Calculated properties

YCuOSe (P4/nmm, #129), substitutional lithium impurity at the copper site, 1 in 8
functional: vdW-DF3-opt1
remark: doubtful: it includes the strain energy of another functional's geometry
energy of substitution: -1.9 eV